First-principles data

transition-state theory on HSE06-D3(BJ)//r2SCAN+rVV10 (no better than guessing on published processes) gives the initial uptake of tetrakis(ethylmethylamido)hafnium with no inhibitor on wurtzite CoO(0001) with 5.7 bridging OH per nm² (a model of cobalt's native oxide) versus amorphous SiO2 with 4.1 OH per nm² (precursor at 10 Pa) (remark: r2SCAN+rVV10 missed its lab check on sticking probabilities; first steps on ideal surfaces, not a film's selectivity; one patch of a glass that a learned potential made; the slab has a lower form; this approach missed its lab check on selectivity; uptake on SiO2 may be too high) an orders of magnitude in uptake-rate ratio, oxidized Co over SiO2, at 150 °C of 0.0, an orders of magnitude in uptake-rate ratio, oxidized Co over SiO2, at 250 °C of 0.0 and an orders of magnitude in uptake-rate ratio, oxidized Co over SiO2, at 350 °C of 0.0.